Simulation summary

La$_{2}$RhCuB$_{2}$N$_{2}$ in P-4m2, #115
functional: DFT-HSE06
density of states N(E) averaged over approximately E$_{F}$ ± 0.2 eV: 0.318 states/eV per atom
G$_{VRH}$: 66.82 GPa
Hill-averaged Young's modulus: 174.9 GPa
elastic stiffness constant C$_{11}$: 214.2 GPa
elastic stiffness constant C$_{12}$: 136.7 GPa
elastic stiffness constant C$_{13}$: 108.8 GPa

Lu$_{2}$TaN$_{3}$O in Immm, #71
functional: MACE-MPA-0 (machine-learned potential)
mean atomic volume: 13 Å3/atom

gadolinium nickel indium germanide GdNiIn$_{4}$Ge$_{2}$ in R-3m, #166
functional: MACE-MPA-0 (machine-learned potential)
elastic stiffness constant C$_{44}$: 30.70 GPa
isotropic Poisson ratio (VRH): 0.291
longitudinal acoustic velocity (polycrystalline average): 3.721 km/s
S-wave velocity of the polycrystalline material: 2.021 km/s
Debye temperature derived from elastic moduli: 236.1 K

Ag-In compound Ag$_{3}$In$_{2}$ in P-3m1, #164
functional: LAK
density of states N(E) averaged over approximately E$_{F}$ ± 0.2 eV: 0.250 states/eV per atom

Co-Ag-Cu compound Co$_{3}$AgCu$_{2}$ in P3m1, #156
functional: DFT-r2SCAN
density of states N(E) averaged over approximately E$_{F}$ ± 0.2 eV: 0.541 states/eV per atom
spin polarisation in the vicinity of the Fermi level: -50.54 %
maximum spin magnetic moment on a single atom: 1.960 Bohr magnetons

rhodium cobalt germanide Rh$_{2}$CoGe in I4/mmm, #139
functional: PBEsol+DMFT
maximum dynamically screened moment of a d shell in the paramagnetic state: 1.417 Bohr magnetons
largest instantaneous d-shell moment m$_{inst}$: 1.817 Bohr magnetons
quasiparticle mass renormalisation: 2.884

Lu-Ni compound LuNi$_{2}$ in Fd-3m, #227, fixed ScNi$_{2}$ cell
functional: SevenNet-l3i5 (machine-learned potential)
minimum optical phonon frequency ω$_{min}$ at the Γ point (imaginary modes negative): 124.0 1/cm

lead mercury selenide PbHgSe$_{2}$ in P4/mmm, #123
functional: PET-OMat-S (machine-learned potential)
G$_{VRH}$: 19.88 GPa
Hill-averaged Young's modulus: 52.28 GPa
elastic stiffness constant C$_{11}$: 73.71 GPa
elastic stiffness constant C$_{12}$: 44.05 GPa
elastic stiffness constant C$_{13}$: 24.61 GPa
elastic stiffness constant C$_{33}$: 90.22 GPa

silver aluminum indium oxide Ag$_{2}$AlInO$_{4}$ in P2/m, #10
functional: DFT-PBEsol
conduction-band effective mass: 0.38 m0

barium bismuth oxide Ba$_{4}$BiO$_{6}$ in R-3c, #167
functional: DFT-PBEsol
K$_{0}$: 77 GPa

Mg$_{2}$Zn$_{2}$SiGeO$_{8}$ in Cm, #8, under 16 GPa pressure
functional: DFT-PBEsol
m$_{h}$* (harmonic average over directions): 1.684 m0

silver platinum boride AgPtB in P-3m1, #164
functional: DFT-r2SCAN
calculated bandgap: 0.0 eV

MgZnSn$_{2}$P$_{4}$O$_{16}$ in C2/m, #12, biaxially strained by +1.5% in the (001) plane
functional: DFT-PBEsol
calculated bandgap: 2.7 eV

GeBiSe$_{3}$ in R-3, #148
functional: optPBE-vdW
m$_{h}$* (harmonic average over directions): 0.335 m0

TiZr$_{2}$S$_{2}$Se$_{4}$ in P3m1, #156, under 0.5 GPa pressure
functional: rVV10
G$_{VRH}$: 23.97 GPa
Hill-averaged Young's modulus: 59.97 GPa
elastic stiffness constant C$_{11}$: 111.8 GPa
elastic stiffness constant C$_{12}$: 27.32 GPa
elastic stiffness constant C$_{13}$: 15.72 GPa
elastic stiffness constant C$_{33}$: 50.09 GPa

CaPdPO$_{6}$ in P312, #149, biaxially strained by -1.2% in the (0001) plane
functional: HISS
remark: doubtful: the average over energy may be far from the value at the Fermi level itself, and can even change the other way
density of states N(E) averaged over approximately E$_{F}$ ± 0.2 eV: 0.462 states/eV per atom